Formula; Symmetry; System; Functional; Result
Al6MoO12; R-3; +1.12% shear strain between [11-20] and [1-100]; DFT-r2SCAN; "mean nearest-neighbour distance 1.863 Å; shortest O–neighbor distance in the first coordination shell 1.833 Å; largest O–ligand distance in the first coordination shell 2.026 Å"
ordered Cd0.5Zn0.5Se0.5S0.5; Pmm2; -3% equibiaxial strain in (001); MACE-MPA-0 (machine-learned potential); "energy difference ΔE with respect to the unstrained lattice 8.122 meV per atom; average in-plane stress (tensile positive) -1.819 GPa"
Pb2RuSnO6; P4/mmm; -; DFT-PBEsol; net magnetic moment μ 0.13 Bohr magnetons per atom
δ-Pd2Al3; P-3m1; -; vdW-DF-cx; D(E) averaged from about 0.2 eV below to about 0.2 eV above EF 0.236 states/eV per atom